Calculations on the [Ba(C6H5O7)(H2O)5]⁻ anion in water (distorted dodecahedral, singlet, ligand bound by 1 alcohol OH and 2 carboxyl O, protonated at coordinated alcohol O; ligand, in any protonation state: citrate) with B3LYP-D4/C-PCM with no outer waters yield a vibrational ZPE of 606.4 kJ/mol.
With B3LYP-D4/C-PCM with no outer waters, we obtain for the aqueous species Ge(C2O4)3²⁻ (octahedral, singlet, ligand bound by 6 carboxyl O; ligand, in any protonation state: oxalate) a vibrational ZPE of 214.9 kJ/mol and a coordination number of Ge of 6.